gaseous V(O)Me2, name: dimethyloxovanadium
functional: B2GP-PLYP-D3(BJ)//ωB97X-D3(BJ)
remark: not checked against measurements
vertical ionization energy: 7.96 eV
adiabatic ionization energy: 7.71 eV
vertical electron affinity: 0.58 eV
adiabatic electron affinity: 1.33 eV
anion vertical detachment energy: 1.68 eV

gaseous WF5(OEt), name: ethoxopentafluorotungsten
functional: ωB97M-V//ωB97X-D3(BJ)
remark: not checked against measurements
vertical ionization energy: 12.24 eV
vertical electron affinity: 2.00 eV
adiabatic electron affinity: 2.55 eV
anion vertical detachment energy: 3.18 eV

gaseous AsFCl, name: chlorofluoroarsenic
functional: PBE0-D3(BJ)//ωB97X-D3(BJ)
remark: not checked against measurements
vertical ionization energy: 9.02 eV
adiabatic ionization energy: 8.87 eV
vertical electron affinity: 1.17 eV
adiabatic electron affinity: 1.38 eV
anion vertical detachment energy: 1.55 eV

gaseous RhO(OH), name: hydroxooxorhodium
functional: CCSD(T)//ωB97X-D3(BJ)
remark: not checked against measurements; spin-contaminated
vertical ionization energy: 9.50 eV
adiabatic ionization energy: 9.35 eV

gaseous In(NCO)2, name: bis(isocyanato)indium
functional: CCSD(T)//ωB97X-D3(BJ)
remark: not checked against measurements
vertical ionization energy: 9.02 eV
adiabatic ionization energy: 8.13 eV
vertical electron affinity: 3.02 eV
adiabatic electron affinity: 3.67 eV
anion vertical detachment energy: 4.24 eV

gaseous Te(NMe2)(OH), name: (dimethylamido)(hydroxo)tellurium
functional: ωB97M-V//ωB97X-D3(BJ)
remark: not checked against measurements
vertical ionization energy: 8.19 eV
adiabatic ionization energy: 7.55 eV
adiabatic electron affinity: 0.64 eV
anion vertical detachment energy: 2.11 eV

gaseous HfO2, name: hafnium dioxide
functional: CCSD(T)//ωB97X-D3(BJ)
remark: not checked against measurements
vertical ionization energy: 9.16 eV
vertical electron affinity: 2.00 eV
adiabatic electron affinity: 2.10 eV
anion vertical detachment energy: 2.15 eV

gaseous Mo(EtCp)H2, name: (ethylcyclopentadienyl)dihydridomolybdenum
functional: r²SCAN-D4//ωB97X-D3(BJ)
remark: not checked against measurements
vertical ionization energy: 7.52 eV
adiabatic ionization energy (the cation is rearranged): 6.46 eV
vertical electron affinity: 0.75 eV

gaseous SiH3(StBu), name: (tert-butanethiolato)silane
functional: B2GP-PLYP-D3(BJ)//ωB97X-D3(BJ)
remark: not checked against measurements
vertical ionization energy: 8.86 eV
adiabatic ionization energy: 8.57 eV

gaseous Al(NEt2)2, name: bis(diethylamido)aluminium
functional: B2GP-PLYP-D3(BJ)//ωB97X-D3(BJ)
remark: not checked against measurements
vertical ionization energy: 6.70 eV
adiabatic ionization energy: 5.49 eV
vertical electron affinity: 0.53 eV
adiabatic electron affinity: 1.11 eV
anion vertical detachment energy: 1.44 eV

gaseous BMe2(OAc), name: (acetato)dimethylborane
functional: B2GP-PLYP-D3(BJ)//ωB97X-D3(BJ)
remark: not checked against measurements
vertical ionization energy: 10.67 eV
adiabatic ionization energy: 9.47 eV

gaseous IrCl2Br2, name: dibromodichloroiridium
functional: B2GP-PLYP-D3(BJ)//ωB97X-D3(BJ)
remark: not checked against measurements; a ground state's spin is unsure
vertical ionization energy: 9.00 eV
adiabatic ionization energy: 8.78 eV
vertical electron affinity: 3.38 eV
adiabatic electron affinity: 4.30 eV

gaseous WO(OMe)2, name: dimethoxooxotungsten
functional: CCSD(T)//ωB97X-D3(BJ)
remark: not checked against measurements
vertical ionization energy: 7.40 eV
adiabatic ionization energy: 7.27 eV
adiabatic electron affinity: 0.50 eV
anion vertical detachment energy: 1.20 eV

gaseous InH2(hmds), name: (bis(trimethylsilyl)amido)dihydridoindium
functional: B2GP-PLYP-D3(BJ)//ωB97X-D3(BJ)
remark: not checked against measurements
vertical ionization energy: 8.34 eV
adiabatic ionization energy: 7.75 eV
adiabatic electron affinity: 0.81 eV
anion vertical detachment energy: 1.81 eV

gaseous Hf(NEtMe)4, name: tetrakis(ethylmethylamido)hafnium (TEMAH)
functional: ωB97M-V//ωB97X-D3(BJ)
remark: not checked against measurements
vertical ionization energy: 7.40 eV
adiabatic ionization energy: 6.86 eV

gaseous BF3, name: boron trifluoride
functional: B2GP-PLYP-D3(BJ)//ωB97X-D3(BJ)
vertical ionization energy: 15.74 eV
adiabatic ionization energy: 15.46 eV